Compound & Case & Theory & Remark & log10 k$_{r}$ (reverse reaction, k$_{r}$ in s⁻¹) at 250 °C \\
\hline
clean (110) surface of tungsten & reaction AlMe3 → C3H8Al* + H* (by C-H scission; AlMe3 = trimethylaluminium) at a full inhibitor layer of butanethiol (bound by BuSH → C4H9* + S* + ½ H2; 2.7 per nm²), supercell area 1.48 nm², p$_{gas}$ = 10 Pa & transition-state theory on optB88-vdW//r²SCAN+rVV10 & not checked against measurements; its electronic state is in doubt; the inhibitors move aside, over an unknown barrier; with estimated vibrations & -2.9 \\